Simulation summary

| Crystal | Symmetry | Method | Result |
|---|---|---|---|
| Si₃O₆I | C2/m | r2SCAN | net magnetic moment 0.00 μB/atom |
| BiIn7Sb2Te6 | P1 | HSE06 | formation energy -0.35 eV/atom |
| ErCoGa | Pnma | r2SCAN | bulk modulus 86 GPa |
| Nd₂Zr₃O₉ | P1̄ | HSEsol | density 6.60 g/cm³; energy above competing phases 32 meV/atom |
| lanthanum monoxide (LaO) | Fm3̄m | PBEsol | density 7.78 g/cm³; energy above competing phases -55 meV/atom; states at Fermi level 0.52 per eV per atom |
| thallium(I) selenite (Tl₂SeO₃) | P3̄ | r2SCAN+rVV10 | formation energy -0.90 eV/atom |
| ordered Ba₀.₅Sr₀.₅HfO₃ | Pmn2₁ | r2SCAN | net magnetic moment 0.00 μB/atom |
| MnCoB2 | Pmc21 | r2SCAN | shear modulus 155 GPa; Young's modulus 387 GPa |